Simulation summary

PBEsol ΔSCF on r2SCAN+rVV10 geometries run on hydroxyl-covered monoclinic HfO2(-111) with OH densities of 2.3 nm⁻² (terminal) and 2.3 nm⁻² (bridging), Hf atom (in C6H18HfN3O3; bonded to 3 N and O, and to 2 O of the surface) of the adsorbed product of the step O-Hf(NMe2)3* + O3 → O-Hf(NMe2)2(NMeCH2-OOOH)* (earlier: Hf(NMe2)4 binds at O-H and loses NMe2 as HNMe2), adsorption density 0.76 nm⁻² (remark: its lab check passed, but had no case like this; the product may have lower forms; less sure for a transition metal in a compound) finished: Hf 4f7/2 core-level shift with respect to the substrate line = -0.68 eV